{"formula": "cubic PtV", "sg": "Pm3̄m, #221", "case": "at the lattice parameters of TiPt", "xc": "PBEsol", "DOS near EF (about ±0.2 eV) [states/eV per atom]": 1.823, "average band velocity magnitude at EF [10⁵ m/s]": 2.897, "spin polarization near EF [%]": 47.00, "largest local magnetic moment (spin contribution) [Bohr magnetons]": 1.643}
{"formula": "cubic ruthenium monosilicide", "sg": "Fm3̄m, #225", "xc": "TM", "DOS near EF (about ±0.2 eV) [states/eV per atom]": 0.363, "structural energy difference relative to the P4/nmm form [meV atom⁻¹]": 586.0}
{"formula": "Ti2CuAl2", "sg": "I4mm", "case": "+2% biaxial strain in the (001) plane", "xc": "WC", "DOS near EF (about ±0.2 eV) [states/eV per atom]": 0.674}
{"formula": "orthorhombic NiCoHfSi₂", "sg": "Cccm, #66", "xc": "SCAN", "DOS near EF (about ±0.2 eV) [states/eV per atom]": 0.504}